Calculated properties

bare Si(100), with buckled dimers (p(2×2)), one impact of a neutral 25 eV C atom, incident along the normal, aimed at a point 0.1 Å from the highest Si atom, on a line that passes 0.10 Å from Si at the top and 1.82 Å from Si 1.4 Å below the top, slab at 0 K, at the moment of the greatest force on the projectile
functional: r2SCAN molecular dynamics
remark: one trajectory, not a mean
force experienced by the projectile: 96.7 eV/Å
distance between the projectile and the nearest Si atom: 1.09 Å
signed depth of the projectile from the uppermost host atom (positive downward): -1.03 Å
projectile kinetic energy: 3.66 eV

α-quartz SiO₂(0001) with 9.7 geminal silanols per nm² after substituting Cl for 9.7 OH per nm², one impact of a neutral 25 eV Ar atom, normal incidence, aimed 0.1 Å from the highest Si atom, on a line passing 1.31 Å from an Cl 1.5 Å above the top and 0.10 Å from an Si at the top, slab at 0 K, at the moment of greatest force on the projectile
functional: r2SCAN molecular dynamics
remark: one trajectory, not a mean
force experienced by the projectile: 20.7 eV/Å
distance between the projectile and the nearest Cl atom: 1.90 Å
signed depth of the projectile from the uppermost host atom (positive downward): -2.56 Å
projectile kinetic energy: 14.94 eV

TiN(111), with a full layer of O in the places of the next N, one impact of a neutral 25 eV Ar atom, incident along the normal, on a line that passes 0.46 Å from O 0.9 Å above the top and 1.34 Å from Ti at the top, slab at 0 K, at the moment of the greatest force on the projectile
functional: r2SCAN molecular dynamics
remark: one trajectory, not a mean
force experienced by the projectile: 23.4 eV/Å
distance between the projectile and the nearest O atom: 1.60 Å
signed depth of the projectile from the uppermost host atom (positive downward): -2.00 Å
projectile kinetic energy: 9.60 eV

monoclinic-phase HfO₂(1̄11) without adsorbates, one impact of a neutral 25 eV C atom, 0° incidence, aim 0.1 Å from the highest Hf atom, line of flight 1.69 Å from O at 0 Å and 0.10 Å from Hf at −0.9 Å relative to the top, T_slab = 0 K, at F_max on the projectile
functional: r2SCAN molecular dynamics
remark: one trajectory, not a mean
force experienced by the projectile: 86.8 eV/Å
distance between the projectile and the nearest Hf atom: 1.20 Å
signed depth of the projectile from the uppermost host atom (positive downward): -0.26 Å
projectile kinetic energy: 1.11 eV

adsorbate-free W(110), one impact of a neutral 75 eV Ar atom, impact along the surface normal, aimed at 0.1 Å from the centre of the broadest gap between the top-lying atoms, b = 1.57 Å and b = 1.73 Å relative to two top W atoms, slab at 0 K, at the peak of the force on the projectile
functional: r2SCAN molecular dynamics
remark: one trajectory, not a mean
force experienced by the projectile: 156.7 eV/Å
distance between the projectile and the nearest W atom: 1.32 Å
signed depth of the projectile from the uppermost host atom (positive downward): 1.05 Å
projectile kinetic energy: 7.11 eV